Within GGA-PBE, tetragonal PbTiO2S (space group P4mm, #99) (at a pressure of 5 GPa) is found to have a hole mass (harmonic mean over directions) of 0.422 m_e.
tetragonal ordered Hf0.5Zr0.5O2 (space group P-4m2, #115) ((001) in-plane biaxial strain of -1.6%) was studied in SevenNet-0+D3(BJ) (machine-learned potential), where its volume equals 11.0 Å³ per atom.
Within GGA-PBE, InGa3As4 (space group Cm) is found to have a shortest distance from As to its first shell of neighbours of 2.478 Å and a longest distance from As to its first shell of neighbours of 2.642 Å.
Within GGA-PBEsol, rhombohedral Ta3WMo3 (space group R3m, #160) ((0001) in-plane biaxial strain of -0.75%) is found to have a calculated band gap of 0.00 eV.